crystal & symmetry & system & method & result \\
\hline
Fe3Ni2 & C2/m & (100) surface, 11.3 Å film & GGA-PBEsol & E_vac − E_F 4.78 eV \\
TiSiO4 & C2/m & - & GGA-PBEsol & volume per atom 10.0 Å³/atom \\
AlGa₂PAs₂(112̄0) surface & P3m1 & film 10.0 angstroms in thickness & SCAN & CBM depth below vacuum 4.30 eV \\
MoNbAs₄(100) surface & C2/m & film 4.2 angstroms in thickness & GGA-PBEsol & theoretical band gap 0.00 eV \\